β-Ga2O3, N_{O}-Mg_{Ga}, lowest formation energy configuration for each q by hybrid DFT (HSE06) (remark: the supercell may bias an open shell's anisotropy; not checked against measurements) -> lowest principal value of the force dipole tensor at defect charge q = +3, Fermi level at the top of the valence band (positive when it dilates the crystal) 5.9 eV, P2 (principal elastic dipole components ordered P1 ≤ P2 ≤ P3, positive = expansive), q = +3, EF = E_VBM 16.3 eV, maximum principal elastic dipole, charge +3, EF − E_VBM = 0 (positive for expansion) 23.3 eV
NF⁻ + O dissociation channel of electron attachment to an isolated FNO molecule by ωB97M-V//ωB97X-D3(BJ) (remark: not checked against measurements) -> minimum energy thermochemically required for the reaction at 0 K 5.53 eV
AlNi in Pm-3m, #221, freestanding 1.27-nm-diameter nanowire oriented along the [111] direction, 54 atoms/cell, cell formula Al27Ni27, 300 K, I ∥ wire axis by RPBE on rescaled r²SCAN geometries (remark: not checked against measurements) -> ballistic conductance 13.5 G₀, area-normalized ballistic conductance 0.791 ×10¹⁵ S/m², conductance per unit cross section relative to bulk in the ballistic limit 0.756, bulk-normalized conductivity (CRTA, same τ as bulk) 0.498
H atom transfer from adsorbed N(CH3)3 to the Al-terminated RuAl(100) surface, leaving CH3N(CH2)CH3* by r²SCAN+rVV10//rev-vdW-DF2 (remark: the same calculation in rev-vdW-DF2 missed its lab check) -> ETS − EIS, with the adsorbed reactant as initial state 1.44 eV, TS energy vs. gas-phase reactant 0.37 eV